formula, space group, lab value, theory, calculated band gap Eg [eV]
Hg18GeS20, P-42m, -, HSE, 0.65
AlP, Pm-3n, AlP (F-43m): band gap = 2.5 eV (0 K), r²SCAN, 1.74
Lu4ScN5, I4/m, -, HSE, 0.87
SiSe, C2/m, -, HSE, 1.43
Ta4V2Re4O29, R32, -, HSE, 2.36
MgSn2O3, Pnma, -, HSE06 with spin-orbit coupling, 1.61
monoclinic Sn4ZrGaInO13, #12, -, HSE, 3.40
tetragonal SrHfO3, I4/mcm, "SrHfO3 (cubic perovskite, Pm-3m): band gap = 6.1 eV", HSE, 5.72
monoclinic AlBi2YSr4O12, #14, -, HSE, 3.14
cubic NiScLiGe, #216, -, HSE, 0.87
monoclinic Nb2TeSe3I4, #7, -, G0W0 with spin-orbit coupling, 1.55
orthorhombic BeLu2S4, #62, -, r²SCAN, 2.82
trigonal In3Ga8CmF36, #150, -, HSE, 5.17
NaZn2Ta2F15, R-3c, -, HSE, 7.27
Ag4Mg14InSbTe20, I-4, -, r2SCAN+rVV10, 0.30
PtAl7F24, P-1, -, r2SCAN0, 4.30